Calculated properties

monoclinic HfO2 [P21/c], W_{Hf}-H_{i} by PBE0 → E_b (energy released on pairing) for W_{Hf}^{2+} + H_{i}^{+} → (W_{Hf}-H_{i})^{3+} -0.28 eV, E_b (energy released on pairing) for W_{Hf}^{+} + H_{i}^{+} → (W_{Hf}-H_{i})^{2+} -0.11 eV, E_b (energy released on pairing) for W_{Hf}^{0} + H_{i}^{+} → (W_{Hf}-H_{i})^{+} 0.11 eV, E_b (energy released on pairing) for W_{Hf}^{+} + H_{i}^{-} → (W_{Hf}-H_{i})^{0} 1.31 eV, E_b (energy released on pairing) for W_{Hf}^{0} + H_{i}^{-} → (W_{Hf}-H_{i})^{-} 0.07 eV